{"formula": "Ba3Hf5O13", "sg": "Pmma", "case": "(001) surface", "xc": "the study of adsorption in HSE06+D4 (starting from r2SCAN's structures)", "adsorption energy of C by HSE06+D4 [eV]": 5.01}
{"formula": "(010) Ni12In6TaTe12 surface", "sg": "P2_1/m, No. 11", "xc": "the study of adsorption in HSE06+D4 (starting from r2SCAN+rVV10's structures)", "adsorption energy of C by HSE06+D4 [eV]": 3.56}
{"formula": "Mg4Ta3Mo6Ga2C6", "sg": "C2/m", "case": "(001) surface", "xc": "the study of adsorption in HSE06+D4 (starting from r2SCAN's structures)", "adsorption energy of C by HSE06+D4 [eV]": 3.89, "adsorption energy of O by HSE06+D4 [eV]": -0.87, "adsorption energy of C less that of O by HSE06+D4 [eV]": 4.76}